We ran RPBE on rescaled r²SCAN geometries on a suspended (0001)-oriented film, 1.25 nm in thickness, of hexagonal Pd2Si (P-62m, hexagonal) (7 atomic layers, both faces Pd/Si-terminated and cut 1.75 Å above the next Pd/Si layer) (remark: this method missed its lab check on elements' work functions) and found that its electron work function is 4.29 eV.

We ran rev-vdW-DF2 on an Al/Cu-terminated θ-CuAl2(101) slab with adsorbed CO (1.41 nm² cell) (remark: the surface itself rearranges; at best metastable in rev-vdW-DF2) and found that its Φ at 14.9 adsorbates per nm² is 4.76 eV and its mean Bader charge per adsorbate at 14.9 per nm² is -1.02 e.

When F/W(100) with 2.5 F atoms nm⁻² adsorbed on the originally clean surface (0.80 nm² cell) is calculated with r²SCAN+rVV10 (remark: r2SCAN+rVV10's magnetism here may be an artefact; this method missed its lab check on level shifts), the φ is 4.84 eV and the change in work function from the unmodified surface is 0.41 eV.

When initially bare CoSi2(111), ending in a Si-Co-Si trilayer, after adsorbing 8.2 N per nm² (1.10 nm² cell) is calculated with r²SCAN+rVV10 (remark: a rebuilt layer, which a real surface needn't reach), the φ is 4.67 eV and the change in work function from the unmodified surface is -0.66 eV.

When S-covered ZrN(100) at a coverage of 1.2 S atoms/nm², starting from the clean surface (0.84 nm² cell) is calculated with rev-vdW-DF2//r²SCAN+rVV10, the φ is 3.97 eV and the change in work function from the unmodified surface is 1.25 eV.

We ran rev-vdW-DF2//r²SCAN+rVV10 on O/Pd(111) with 1.3 O atoms nm⁻² adsorbed on the originally clean surface (0.79 nm² cell) (remark: its electronic state is in doubt; r2SCAN+rVV10 missed its lab check on level shifts; r2SCAN+rVV10's magnetism here may be an artefact) and found that its φ is 5.65 eV and its change in work function from the unmodified surface is 0.15 eV.

We ran PBEsol on rescaled r²SCAN geometries on a free-standing 0.73 nm thick (100) film of OsSi (Pm-3m) (5 atomic layers, both faces Si-terminated) (remark: this method missed its lab check on elements' work functions) and found that its electron work function is 5.07 eV.

We ran rev-vdW-DF2 on 1,3-CHD/Rh(100) (1.82 nm² cell, chd: 1,3-cyclohexadiene) and found that its Φ at 2.8 adsorbates per nm² is 3.54 eV and its mean Bader charge per adsorbate at 2.8 per nm² is -0.28 e.